First-principles data

Calculations on the Fe2PtPd(100) surface (space group I4/mmm) (3.8 Å thick film) with PBEsol yield a D(E) averaged from about 0.2 eV below to about 0.2 eV above E_F of 0.955 states/eV per atom, a spin polarisation near the Fermi level of -58.74 % and a maximum local spin moment of 3.027 μ_B. With PBEsol, we obtain for the PtAl(110) surface (space group P4/mmm) (13.5 Å thick film) a D(E) averaged from about 0.2 eV below to about 0.2 eV above E_F of 0.319 states/eV per atom. With PBEsol, we obtain for the alpha-cobalt(0001) surface (10.1 Å thick film) a D(E) averaged from about 0.2 eV below to about 0.2 eV above E_F of 0.997 states/eV per atom, a spin polarisation near the Fermi level of -68.38 % and a maximum local spin moment of 1.791 μ_B. Calculations on a (001) film of MgPt2Al (about 10 Å thick (on the ordered crystal's own axes), with Cd for the outermost Mg) with optB88-vdW (remark: doubtful) yield a D(E) averaged from about 0.2 eV below to about 0.2 eV above E_F of 0.399 states/eV per atom. With LDA (VWN), we obtain for SnPtSe4 (space group P2/m) (remark: doubtful) a D(E) averaged from about 0.2 eV below to about 0.2 eV above E_F of 0.104 states/eV per atom. With vdW-DF-cx, we obtain for the Ni3Al4(001) surface (space group C2/m) (13.6 Å thick film) a D(E) averaged from about 0.2 eV below to about 0.2 eV above E_F of 0.499 states/eV per atom. With r2SCAN+rVV10, we obtain for the PtSn4(110) surface (space group Ccce) (5.6 Å thick film) a D(E) averaged from about 0.2 eV below to about 0.2 eV above E_F of 0.385 states/eV per atom. With LDA, we obtain for a (11-20)-oriented surface of tungsten phosphide (WP) (space group P-6m2) (4.8 Å thick film) a D(E) averaged from about 0.2 eV below to about 0.2 eV above E_F of 0.286 states/eV per atom. Calculations on the (110) surface of Li (space group Im-3m) (9.7 Å film) with r²SCAN yield a D(E) averaged from about 0.2 eV below to about 0.2 eV above E_F of 0.473 states/eV per atom. With PW91, we obtain for MoCo2B4 (space group Immm) a D(E) averaged from about 0.2 eV below to about 0.2 eV above E_F of 0.266 states/eV per atom. Calculations on the PbGe(110) surface (space group F-43m) (13.7 Å thick film) with r²SCAN (remark: doubtful) yield a D(E) averaged from about 0.2 eV below to about 0.2 eV above E_F of 0.149 states/eV per atom. With PBEsol, we obtain for a (110) slab of radium (Ra) (approx. thickness 11 Å, Hf instead of the outermost Ra) a D(E) averaged from about 0.2 eV below to about 0.2 eV above E_F of 2.130 states/eV per atom.